Calculated properties

Al3PAs2 (space group C2), (100) surface, 5.9 Å film / optPBE-vdW / ionization potential: 5.51 eV
Cs<sub>2</sub>Rb<sub>2</sub>Na<sub>4</sub>Se<sub>3</sub>S (space group I4mm) / r2SCAN / effective mass of electrons: 0.28 mₑ
At2Br (space group C2), sheet, 4 layers / HSE06+D3(BJ) / calculated minimum direct band gap: 1.612 eV
MoCr(001) surface (space group Fd-3m), film thickness 12.0 Å / WC (remark: doubtful: it includes the strain energy of another functional's geometry) / surface formation energy: 3.50 J m⁻²
Fe<sub>3</sub>Ni(0001) surface (space group R-3m), film thickness 5.7 Å / r2SCAN / avg. NN distance r<sub>NN</sub>: 2.368 angstrom / distance between the top and bottom atomic planes of the slab: 4.673 angstrom / minimum atomic pair distance r<sub>min</sub>: 2.316 angstrom
SrMg<sub>2</sub>InGe (space group I4mm), Ca replacing Mg (Ca<sub>Mg</sub>), 1 out of 10 / r2SCAN / substitutional energy: 0.21 eV
Rb<sub>2</sub>NbSeCl<sub>5</sub> (space group I4mm), Mo replacing Nb (Mo<sub>Nb</sub>), 1 out of 4 / PBEsol (remark: doubtful) / calculated largest energy gap near the Fermi level: 0.680 eV
SrCuBi (space group P-6m2), Te replacing Bi (Te<sub>Bi</sub>), 1 out of 8 / r2SCAN+rVV10+SOC / substitutional energy: -0.94 eV